Computed values

crystal	system	theory	remark	log10 of the uptake rate on Mo(110) over that on Si3N4 (150 °C)
bare Mo(110) versus amorphous Si3N4 with 4.3 NH2 and 4.3 NH per nm²	initial uptake of Mo(CO)6 after the inhibitor HCOOH (100 Pa; a full layer wherever it stays), precursor at 10 Pa	transition-state theory on rev-vdW-DF2//r2SCAN+rVV10 (no better than guessing on published processes)	this method missed its lab check on sticking probabilities; first steps on ideal surfaces, not a film's selectivity; one patch of a glass that a learned potential made; the slab has a lower form; this approach missed its lab check on selectivity; uptake on Si3N4 may be too high	-7.9